Simulation summary

LAK predicts that trigonal GaInAsSb (P3m1) has an atomic volume of 30 Å3/atom.